Calculated properties

Within r²SCAN, Pt₉Ti₂Sc (P4/mmm, tetragonal) is found to have a shortest Ti–Pt bond length of 2.72 Å, a Pt–Pt nearest-neighbor distance of 2.76 Å and a shortest Sc–Pt bond length of 2.79 Å.

TlBO2 (P41) was studied in HSE, where its calculated E_gap equals 3.8 eV.

Ni₄Sr₃As₄ (Immm, orthorhombic) was studied in r²SCAN, where its elastic stiffness C11 equals 175 GPa, its elastic stiffness C12 equals 37.2 GPa, its elastic stiffness C13 equals 66.1 GPa, its elastic stiffness C22 equals 123 GPa, its elastic stiffness C23 equals 53.4 GPa and its elastic stiffness C33 equals 116 GPa.

Bi2FeTiO6 (Pm) was studied in HSE, where its calculated minimum direct band gap equals 1.30 eV and its calculated Eg^SOC equals 1.07 eV.